Computed values

KCdSb [P4/nmm] | r2SCAN+rVV10 | enthalpy of formation: -0.51 eV/atom
Cr2 Mg1 S4 [No. 12] | DFT-r2SCAN | atomic volume: 17.8 Å³ per atom
Li2 O6 Ti3 [No. 70] | DFT-PBEsol | net spin moment: 0.00 μ_B/atom
Na2Ge2S5 [Cmcm] | r2SCAN+rVV10 | modulus of rigidity (G): 8 GPa | Young's modulus: 21 GPa